Calculated properties

With DFT-r2SCAN, we obtain for rhombohedral RhLiS2 (R-3m) an average volume per atom of 15.9 A^3/atom.

With DFT-r2SCAN, we obtain for tetragonal MgAg2GeTe4 (I-42m) a shear modulus G of 14 GPa and an E of 37 GPa.

Calculations on the (01-12) surface of Pd20Te7 (R-3) with DFT-r2SCAN yield a specific surface energy of 0.84 J/m².

Calculations on tetragonal Ga2Ni2Y (P4/nmm) with r²SCAN+rVV10 yield a computed VBM–CBM gap of 0.00 eV.

With r²SCAN+rVV10, we obtain for tetragonal InNaTe2 (I4/mcm) a computed VBM–CBM gap of 0.94 eV.

Calculations on Mg6SeS5 (C2/m) with DFT-HSE06 yield a computed VBM–CBM gap of 3.53 eV.

Calculations on Cu4MnTe4 (C2/m) with DFT-r2SCAN yield a bulk modulus of 48 GPa.

With DFT-r2SCAN, we obtain for tetragonal Zn4O3S (I-42m) a formation energy of -1.40 eV atom⁻¹.

With DFT-r2SCAN, we obtain for CaLaMnTaO6 (Pc) a formation energy of -3.18 eV atom⁻¹.

Calculations on monoclinic BiSrSe2F (P2_1/m) (temperature: 900, bands: hse06, carriers: electrons, doping: 19) with phonons at Γ and the response to a field (r²SCAN+rVV10) yield an effective PO phonon energy ħω_PO of 22 meV.

With DFT-r2SCAN, we obtain for rhombohedral ZrMnO3 (R3c) a density of 5.32 g/cm³, a formation energy with respect to competing phases of 45 meV atom⁻¹ and an E_coh of 6.45 eV atom⁻¹.

With r²SCAN+rVV10, we obtain for orthorhombic InSmS3 (Pnma) (remark: without LO-TO splitting) a highest-frequency Γ mode without LO–TO splitting of 341 1/cm.

With DFT-r2SCAN, we obtain for rhombohedral Co3Th (R-3m) (remark: the magnetic order is undecided) a total magnetic moment per atom of 0.00 μ_B/atom.

Calculations on the triclinic Bi2La4O9(101) surface (P1) with DFT-r2SCAN yield a specific surface energy of 0.50 J/m².

With DFT-r2SCAN, we obtain for the (100) surface of Y4NiAg (F-43m) (no spin) a specific surface energy of 1.18 J/m².

Calculations on tetragonal Sc2La2Si2O (I4/mmm) with DFT-PBEsol yield a maximum on-site magnetic moment of 0.13 μ_B, a net magnetization of 0.09 T and a magnitude of the spin polarisation P at the Fermi energy of 9 %.

With DFT-r2SCAN, we obtain for ilmenite-type magnesium metastannate a r2SCAN Boltzmann-transport lattice thermal conductivity κl along the best-conducting direction at 300 K of 14.08 W/m-K.

With r²SCAN+rVV10, we obtain for monoclinic Ag2SbSe3 (C2/m) a computed VBM–CBM gap of 0.44 eV.

Calculations on cubic Ca5B3N6 (Im-3m) with r²SCAN, with independent particles yield a 248 nm k value of the film of 1.15 and an index of refraction of the film at 248 nm of 2.04.

Calculations on Cs2HgAsBr6 (Fm-3m) with r²SCAN+rVV10, from the Fermi surface yield a ⟨ħω_p⟩ of 2.76 eV.

With AMSET (on r²SCAN's bands), we obtain for Ho2S3 (Pnma) a μe in the photodiode of 69.1 cm²/Vs and a hole mobility in the photodiode of 28.7 cm²/Vs.

With DFT-r2SCAN, we obtain for orthorhombic Sn3Os2 (Pbcn) a shear modulus G of 73 GPa and an E of 191 GPa.

With r²SCAN+D4, we obtain for AlSiSe3 (P-31m) a highest directional κL at 300 K (r2SCAN+vdW) of 10.9 W/m-K.

Calculations on tetragonal MnZr2B2 (P4/mbm) with r²SCAN+DMFT at 600 K with a fixed double counting yield a daylight transmittance of a 10 nm film of the metal from dynamical mean-field theory of 21 %, a paramagnetic gap from the DMFT optics calculation of 0.0 eV, a conductivity spectral weight from 0 to 0.5 eV in DMFT, normalised to its band-theory value of 96 %, a DMFT-calculated linear absorption coefficient for 5000 nm light of 25.3 per μm, a reflectance at a wavelength of 5000 nm from dynamical mean-field theory of 82 % and a DMFT solar absorptance of a flat surface of 44.3 %.